Simulation summary

We ran the study of adsorption in HSE06 (starting from r2SCAN's structures) on the Na₂Sr₆Ni (111) surface in Fm3̄m, no. 225 and found that its E_ads(H) from HSE06 is -0.74 eV, its E_ads of CO (HSE06) is -1.175 eV and its HSE06-calculated ΔE_H* − ΔE_CO* is 0.44 eV.
When the (210) surface of TaNiSi in Pnma is calculated with the study of adsorption in HSE06 (starting from r2SCAN's structures), the E_ads(H) from HSE06 is -0.909 eV.